Calculated properties

Al(111) surface carrying 14.5 adsorbed sulfur atoms per nm², with no termination before adsorption, reaction 1/2 S2(g) → S(surface), simulation cell with a 0.83 nm² cross-section parallel to the surface
functional: RPBE//r2SCAN+rVV10
remark: r2SCAN+rVV10 missed its lab check; a rebuilt layer, which a real surface needn't reach
average reaction energy from zero to this coverage: -2.09 eV
mean reaction energy between 10.9 nm⁻² and this coverage: -2.19 eV

interstitial fluorine in amorphous indium gallium zinc oxide (In:Ga:Zn = 1:2:1), fluoride site in the -1 state, F bound to 2 Ga (1.97, 2.02 Å), E$_{F}$ at the CB edge, ref. ½F$_{2}$
functional: HSE06 (relaxed in HSE06)
remark: a learned potential made the glass; not checked against measurements; one site in one model
charged-state formation energy (q = -1): -3.48 eV

interstitial O atom at the boundary between fcc Rh grains meeting on (1 $\bar{4}$ 1)/($\bar{1}$1 $\bar{4}$ 5), asymmetric Σ27, 35.4°, rank 104 among 146 sites, lowest MLIP energy first, solute density 1.09 nm⁻²
functional: r2SCAN + Landauer transport
remark: this method missed its lab check on pure metals' clean boundaries
added area-specific resistance vs. the undoped boundary: 0.052 fΩ m²
RA: 0.497 fΩ m²
mean electron reflection probability for incidence from the (1 $\bar{4}$ 1) grain: 54.1 %
mean electron reflection probability for incidence from the ($\bar{1}$1 $\bar{4}$ 5) grain: 53.7 %
G/A (Landauer): 1.085 ×10¹⁵ S/m²

intermediate in the gas-phase ligand-exchange reaction MoBr4 + AlCl3 → MoBr3Cl + AlBrCl2, triplet state, old and new bonds both present
functional: ωB97X-D3(BJ)
molybdenum–bromine distance for the bond that the reaction cleaves: 2.49 angstrom
Mo–Br Mayer BO (bond cleaved in the reaction): 0.79
aluminum–chlorine distance for the bond that the reaction cleaves: 2.18 angstrom
Al–Cl Mayer BO (bond cleaved in the reaction): 0.82
Mo-Cl bond distance (bond that forms during the reaction): 2.58 angstrom
Mayer bond order of the Mo–Cl bond formed in the reaction: 0.50

bare Si(100), with buckled dimers (p(2×2)), Br atom (bonded to Si of the surface) of reacted TiBr4 (split into Br3Ti (on Si) and Br (on Si)), coverage 0.85 per nm²
functional: r2SCAN ΔSCF on r2SCAN+rVV10 geometries
remark: its lab check passed, but had no case like this; other products may be lower
Br 3d5/2 binding energy (referenced to the vacuum level of the adsorbate-free surface, calibrated to one measured line): 73.97 eV

methylated amorphous SiO2 (a model of SiOCH), with 2.8 Si-CH3 and 1.4 OH per nm², reaction O-H* + SiH3(NSi2H6) → O-SiH3* + disilazane, 1.45 nm² cell, gas at 10 Pa
functional: transition-state theory on rev-vdW-DF2//r2SCAN+rVV10
remark: this method missed its lab check on sticking probabilities; one patch of a glass that a learned potential made; the slab may have a lower form
Arrhenius activation energy E$_{a}$ with the adsorbed state as initial state, T = 250 °C: 0.84 eV
log10(k/s⁻¹) from the adsorbed state at 250 °C: 3.1
log10 of the reverse rate constant in s⁻¹ at 250 °C: -0.4
log10 of the reactive sticking probability at 250 °C: -9.5

Al$_{2}$Au [Fm$\bar{3}$m], interstitial Au (Au$_{i}$), non-split, open-site interstitial, lowest E$_{f}$ of those found
functional: RPBE + dilute-defect thermodynamics
remark: not checked against measurements
effective defect formation energy E$_{f}$,eff from the local Arrhenius slope of concentration at 300 °C, stoichiometric compound: 1.30 eV
apparent defect formation energy at 300 °C, 0.2 at.% excess Al: 2.08 eV
apparent defect formation energy at 300 °C, 0.2 at.% excess Au: 0.53 eV

Ni$_{2}$Si [Pnma], C interstitial migration, top of the minimum-energy path for diffusion along [010], 3 Si and 4 Ni in the coordination shell of C
functional: r2SCAN
shortest carbon-silicon distance: 1.81 angstrom
shortest carbon-nickel distance: 1.86 angstrom
distance from C to the nearest ideal Si lattice site: 1.34 angstrom
carbon hopping distance: 1.85 angstrom

gas-phase dissociative electron attachment e⁻ + MoCl3(OMe) → MoCl3 + OCH3⁻
functional: CCSD(T)//ωB97X-D3(BJ)
remark: not checked against measurements
thermochemical reaction threshold ΔE(0 K): 1.81 eV

gamma-InSe [R3m], H on Se's site, on the 3a site with 3 In neighbours at a mean 2.65 Å, with the pure elements as reservoirs
functional: r2SCAN+rVV10 with HSE06 band edges
remark: not checked against measurements
defect formation energy with E$_{F}$ halfway between the VBM and CBM: 2.91 eV
preferred defect charge q with the electron chemical potential at mid-gap: 1 e

stack of MoSe2, MoSe2 and WSe2 (bottom to top) in AbA BcB CbC stacking, stacking listed bottom to top, anions in uppercase, layers strained to a common in-plane lattice constant
functional: rev-vdW-DF2
remark: not checked against measurements
lattice const.: 3.296 angstrom
binding energy per interface between layers: 22.82 meV Å⁻²
potential step (top vacuum minus bottom vacuum): -14.9 mV
out-of-plane polarization P_2D (positive upward): -0.132 pC/m

beta-N$_{4}$Si$_{3}$ [P6$_{3}$/m], Tc incorporated on the Si sublattice (TcSi), charge state -1
functional: r2SCAN
remark: such values missed their lab check
initial-state N 1s core-level binding energy shift relative to the pristine crystal for an atom 1.9 Å from the defect center: -0.61 eV
mean initial-state N 1s binding energy shift of 2 atoms at 2.0 Å from the defect centre, relative to the pristine crystal: -1.32 eV
initial-state N 1s core-level binding energy shift relative to the pristine crystal for an atom 2.1 Å from the defect center: -1.15 eV
initial-state N 1s core-level binding energy shift relative to the pristine crystal for an atom 2.6 Å from the defect center: 0.24 eV
nitrogen 1s initial-state core-level shift (CLS) in binding energy with respect to the pristine crystal, for the one atom with the lower value among 2 inequivalent types 3.3 Å from the center of the defect: -0.51 eV
mean N 1s BE shift vs. defect-free bulk in the initial-state approximation (2 atoms 3.3 Å from the defect centre, higher-valued of 2 groups at this distance): -0.30 eV

a Ga dangling bond (backed by three N) near the interface of Al2SiO5 on GaN(0001), 0.9 Å into the GaN from interface 1, the Ga face, (0001), of GaN against Al2SiO5, total charge 0, reaction: Ga• + H2 → Ga-H + H
functional: HISS + transition-state theory with a kT/h prefactor
remark: one path at one site in one model; the released atom ends up bonded, not free; not checked against measurements
base-10 logarithm of the zero-point-corrected forward rate in s⁻¹ at 125 °C: 7.2
base-10 logarithm of the zero-point-corrected forward rate in s⁻¹ at 400 °C: 9.8

amorphous In2O3, O atom (bonded to 4 In; 3.96 Å from the defect) at an O vacancy (charge 0; the missing O was bonded to 4 In; nearest metals In at 2.0 Å, In at 2.0 Å, In at 2.4 Å, In at 2.7 Å and In at 4.0 Å)
functional: LAK on r2SCAN geometries
remark: such values missed their lab check; a learned potential made the glass; it may ionize in a larger cell
¹⁷O quadrupole coupling constant (C_Q): -2.31 MHz

AlMe2Cl adsorbed on fluorinated β-Ga2O3(010), with 2.9 terminal F and 8.7 bridging F per nm², coverage 0.73 × 10¹⁴ cm⁻², molecular state
functional: RPA+rSE@PBEsol//r2SCAN+rVV10
remark: not checked against measurements; counts from the monomer, though the vapour can be largely dimers; the surface is metastable, as it has a lower form; at best metastable, as a reacted form is lower in r2SCAN+rVV10
E$_{ads}$ (negative for stable adsorption): -2.17 eV

gaseous MoCl5(SMe2)⁻, anion of: pentachloro(dimethyl sulfide)molybdenum
functional: ωB97M-V//ωB97X-D3(BJ)
ground-state multiplicity: 3

amorphous AlF$_{3}$, reaction Al(Me2amd)* + 2 F* → Al vacancy + AlF2(Me2amd)(g) (Me2amd = N,N'-dimethylacetamidinate) at a top Al atom (originally bonded to 5 F), simulation cell with a 1.39 nm² cross-section parallel to the surface
functional: r2SCAN+rVV10
remark: not checked against measurements; one site of one small amorphous model
E$_{des}$(etch product): 3.94 eV

aqueous conversion of [In(C2F3O2)(H2O)5]²⁺ (octahedral, singlet, ligand bound by 1 carboxyl O) to [In(C2F3O2)(H2O)6]²⁺ (pentagonal bipyramidal, singlet, ligand bound by 1 carboxyl O), balanced by liquid water; ligand, in any protonation state: trifluoroacetate
functional: ωB97M-V/SMD//B3LYP-D4 with no outer waters
remark: not checked against measurements
ΔG° at 25 °C: 16.1 kJ/mol

β-CSi, Ta incorporated on the Si sublattice (TaSi)
functional: HSE06
remark: a further charge may be stable
maximum stable charge state: 1 e
minimum stable charge state: 0.00 e

indium gallium oxide (amorphous, 1 In per 1 Ga), In atom (bonded to 5 O; to 6 O without the defect; 3.77 Å from the defect) at an O vacancy (charge +2; the missing O was bonded to 1 In and 2 Ga; nearest metals In at 2.1 Å, Ga at 2.2 Å, Ga at 2.3 Å, Ga at 2.7 Å and Ga at 3.2 Å)
functional: HSE06 on r2SCAN geometries
remark: such values missed their lab check, which had only other elements; a learned potential made the glass; includes a lasting rearrangement of the glass
¹¹⁵In NMR quadrupolar coupling parameter C_Q: -179 MHz

monoclinic-phase HfO$_{2}$(001) capacitor with Ti$_{3}$AlC(001) electrodes, Ti atom (bonded to 1 O at 1.94 Å, 1 C at 2.09 Å and 4 Al at 2.75 to 3.05 Å; in the electrode's outer plane) in a stack
functional: r2SCAN ΔSCF
remark: atoms' shifts narrowly missed their lab check; one small model of the interface; the stack's own moments are left out
Fermi-level-referenced Ti 2p3/2 binding energy (calibrated with one measured line): 454.54 eV
E$_{B}$(Ti 2p) − mean E$_{B}$(Ti 2p, electrode interior): 0.37 eV

loss of one F atom from adsorbed BF$_{2}$ to the Mo(321) surface, leaving BF* and F*, at a boron precoverage of 23.4 atoms per nm², 1.11 nm² of surface per periodic cell
functional: rev-vdW-DF2
remark: not checked against measurements; the surface itself rearranges; the layer rearranges into a lower form than its reference; the layer has a lower arrangement that the search missed
reaction energy at infinite separation of the adsorbed species: 0.11 eV

a-InGaZnO$_{4}$ at a low density of 5.53 g/cm³, O atom (neighbours Ga at 1.86 Å (which has 4 O), Zn at 2.01 Å (3 O), Zn at 2.04 Å (4 O), In at 2.56 Å (6 O); 2.45 Å from the defect) at an O vacancy (charge +2; the missing O was bonded to 2 Ga and 2 Zn; nearest metals Zn at 2.1 Å, Ga at 2.3 Å, Ga at 2.4 Å, Zn at 2.4 Å and Ga at 2.9 Å)
functional: LAK ΔSCF on r2SCAN geometries
remark: not checked against measurements; a learned potential made the glass; without the cell's charged background, about 0.2 eV higher per unit of positive charge
O 1s binding energy relative to the average for oxygen in the defect-free film: 0.03 eV

hydroxylated m-HfO$_{2}$($\bar{1}$11) with terminal and bridging OH coverages of 2.3 and 2.3 nm⁻², C atom (in C3H9Si; bonded to 3 H and Si; one of 3 alike) of reacted SiMe3(OMe) (split into C3H9Si (on O) and CH3O (on Hf)), 0.76 nm⁻² coverage
functional: r2SCAN ΔSCF on r2SCAN+rVV10 geometries
remark: its lab check passed, but had no case like this; other products may be lower
C 1s binding energy (referenced to the vacuum level of the adsorbate-free surface, calibrated to one measured line): 289.31 eV